formula	symmetry	system	theory	remark	result
tetragonal Al₃Nb	I4/mmm	D0₂₂ structure, hydrostatic tension	r2SCAN meta-GGA	-	change in volume at 0.8% average linear strain 2.4 %; change in volume at 2% average linear strain 6.1 %; change in volume at 4% average linear strain 12.5 %; change in volume at 6% average linear strain 19.1 %; change in volume at 8% average linear strain 26.0 %; change in volume at 10% average linear strain 33.1 %
orthorhombic ReAl₆	Cmcm	rearranged defect that replaces one Al with Cl	r2SCAN meta-GGA	-	defect relaxation volume (224-site supercell) 3.0 Å3; d_min(defect–Al) 2.47 Å
a-InGaZnO₄ model prepared by cooling at 3 K/ps	-	nearest metal to an H on metal at interstitial H (charge -1)	HSE06 on r2SCAN geometries	such values missed their lab check; a learned potential made the glass; some sites include a lasting rearrangement of the glass; most sites probably have a lower form	⁶⁷Zn nuclear quadrupole coupling constant C_Q (mean absolute value, 16 sites with Zn in that position) 20.6 MHz; smallest absolute ⁶⁷Zn NQCC (C_Q) of 16 sites with Zn in that position 6.0 MHz; maximum magnitude of the ⁶⁷Zn quadrupolar coupling constant C_Q over 16 sites where that atom is Zn 37.5 MHz; standard deviation (1σ) of the magnitude of the ⁶⁷Zn quadrupolar coupling constant C_Q over 16 Zn sites 10.1 MHz; mean ⁶⁷Zn abs(C_Q), 6 sites bonded to 4 O and 1 H 20.8 MHz
amorphous oxide of In and Zn in the atomic ratio 1:3	-	O atom (neighbours Zn at 1.87 Å (which has 4 O), Zn at 1.88 Å (4 O), Zn at 1.93 Å (4 O); 2.94 Å from the defect) at an O vacancy (charge 0; the missing O was bonded to 2 In and 1 Zn; nearest metals In at 2.0 Å, In at 2.1 Å, Zn at 2.6 Å, Zn at 2.8 Å and Zn at 3.4 Å), broadening of 1 eV, energy axis shifted so the ZnO peak matches experiment	r2SCAN with a full core hole	not checked against measurements; a learned potential made the glass; it may ionize in a larger cell	O K-edge absorption intensity at the top of peak 1 of 3 (as a cross section) 1.05 Mb; O K-edge absorption cross section at the 2nd of 3 peaks 0.58 Mb; O K-edge XANES intensity at the top of peak 3 of 3 (as a cross section) 0.50 Mb
TiN(100), initially bare, with N swapped for 2 O at 1.4 nm⁻²	-	recoil ejection of TiO from the surface, E_kick = 12.45 eV away from the surface along its normal, on TiO as a whole incl. bridging ligands, single run, 4 Ti-N and 4 O-Ti anchoring bonds, Ti 2.24 Å below the topmost atom, 0.71 nm² cell, 0 K	r2SCAN molecular dynamics	-	vertical displacement of TiO at 110.07 fs 3.51 Å; vertical displacement of TiO at 145.52 fs 4.01 Å; vertical displacement of TiO at 192.21 fs 4.52 Å
GaN	-	cadmium-iron pair (Cd_Ga–Fe_Ga), ground-state structure at each charge state q	DD-r2SCAN	the spin is unsure; not checked against measurements	lowest principal value of the force dipole tensor at defect charge q = +1, Fermi level at the top of the valence band (positive when it dilates the crystal) 8.3 eV; P_2 (principal elastic dipole components ordered P_1 ≤ P_2 ≤ P_3, positive = expansive), q = +1, E_F = E_VBM 11.6 eV; elastic dipole tensor, max. principal value (q = +1, E_F at VBM, > 0 for expansion) 15.0 eV
(101)-oriented alpha-cristobalite SiO₂ with 4.9 Q3 Si-OH surface sites per nm²	-	band of the Si-O stretch of OH bonded to Hf and Si (one mode per cell) at the reacting site before the step O-HfBr3* + NH3 → O-HfBr2(NH2)* + HBr (earlier: HfBr4 binds at O-H and loses Br as HBr), A_cell = 1.6 nm²	DFT (PBEsol)	-	average length of the stretching bonds 1.687 Å
amorphous oxide of Ga and Zn in the atomic ratio 1:5	-	Zn atom (bonded to 3 O and 1 H; to 4 O without the defect; 1.84 Å from the defect) at an O vacancy with one H 2.4 Å away (charge -1; as H on metal; the missing O was bonded to 4 Zn; the metals nearest to the vacant site are Zn at 1.6 Å, Zn at 1.6 Å, Zn at 1.8 Å, Zn at 2.3 Å and Zn at 3.2 Å)	r2SCAN meta-GGA	such values missed their lab check; a learned potential made the glass; the structure isn't a minimum in HSE06; it may ionize in a larger cell; metals trap two of the electrons, and in HSE06 such forms are almost never as stable as charge +1	⁶⁷Zn NMR quadrupolar coupling parameter C_Q -16.8 MHz; EFG asymmetry parameter η 0.53
amorphous multicomponent oxide with In, Ga and Zn cations in a mole ratio of 5:1:6	-	Zn atom (with a share of the trapped electrons; neighbours O at 1.96, 2.04 and 2.07 Å; nearest metal Zn at 2.36 Å; 3.18 Å from the defect) at interstitial H (charge -1; as a hydroxyl; nearest metals Zn at 2.3 Å, In at 2.5 Å, Ga at 2.8 Å, In at 3.0 Å and Zn at 3.2 Å)	HSE06 on r2SCAN geometries	such values missed their lab check; a learned potential made the glass; it may ionize in a larger cell; metals trap two of the electrons, and in HSE06 such forms are almost never as stable as charge +1; includes a lasting rearrangement of the glass	⁶⁷Zn NMR quadrupolar coupling parameter C_Q -21.3 MHz; EFG asymmetry parameter η 0.49
monoclinic HfO₂	P2₁/c	barium-copper pair (Ba_Hf–Cuᵢ), charge +1, spin 1, about C1 symmetry, nucleus: Hf with 7 O at 2.03 to 2.37 Å, 3.35 Å from the atom with the most spin	HSE06 hybrid DFT	-	net unpaired spin inside the atomic Voronoi polyhedron -0.013 electrons; integrated s spin density inside the atomic PAW sphere -0.001 electrons; net p-electron spin within the atom's projector augmented-wave sphere -0.001 electrons; d-projected spin magnetization within the atom's PAW sphere -0.013 electrons
the reaction Rh(acac)(cod)* → Rh(cyclo[CH2CH2CHCHCH2CHCHCH])(acac)* + H* on Rh(111) precovered with 23.5 B per nm²	-	1.57 nm² cell, acac: acetylacetonate, cod: 1,5-cyclooctadiene	harmonic transition-state theory on RPBE//rev-vdW-DF2	the layer has a lower arrangement that the search missed; the surface itself rearranges; the search may have missed a lower arrangement of the layer; may be too fast, as any rise to the separated fragments isn't counted	log10 of the probability of reaction per surface impingement from the gas at 300 °C -22.1
3.0×10²¹ cm⁻³ Ti-doped SiC (polytype 4H, P63mc, Si-site dopant fraction 6.25%)	-	periodic array of neutral dopants, site beside 4 C (quasi-cubic), at the undoped r2SCAN lattice, a competing form, moved to the site beside 4 C (hexagonal), site symmetry 3m	r2SCAN meta-GGA	not checked against measurements	total-energy difference from the preferred dopant configuration with site point group 3m 0.07 eV; mean Ti nearest-neighbour bond length 1.985 Å; minimum nearest-neighbor bond length d_min of Ti 1.981 Å; longest Ti nearest-neighbor bond length 1.996 Å; Ti off-center displacement 0.02 Å
(011̄2) surface of GaF₃ with one extra GaF₃ unit	-	reaction Ga* + 3 F* + Zn(C2H5)2(g) → GaF2(C2H5)(g) + ZnF(C2H5)(g) at the added Ga atom (originally bonded to 6 F), A = 2.01 nm² per surface cell	rev-vdW-DF2//r2SCAN+rVV10	r2SCAN+rVV10 missed its lab check on which materials etch	overall reaction energy per atom removed 1.38 eV
the gas-phase dissociative ionization e⁻ + Te(NH2)(NEt2) → Te(NH2) + NEt2⁺ (rearranged) + 2 e⁻	-	-	PBE0-D3(BJ)//ωB97X-D3(BJ)	not checked against measurements	thermochemical reaction threshold ΔE(0 K) 6.89 eV
an O vacancy near the interface of Al2SiO5 on GaN(0001)	-	3.3 Å into the amorphous Al2SiO5 from interface 2, the N face, (000-1), of GaN against Al2SiO5, at a site bonded to 1 Al + 1 Si, Fermi level at the VBM of GaN, against O2 molecules	r2SCAN meta-GGA	one site in one model; not checked against measurements	E_form(q = 0) 6.08 eV
the reaction SiH(CH3)3* → Si(CH3)3* + H* on Mo(110) precovered with 5.3 Br per nm²	-	1.12 nm² cell	r2SCAN+rVV10//rev-vdW-DF2	the same calculation in rev-vdW-DF2 missed its lab check on clean surfaces' barriers; the layer rearranges into a higher form than its reference, and a lower one may exist	reaction barrier measured from the adsorbed reactant 0.08 eV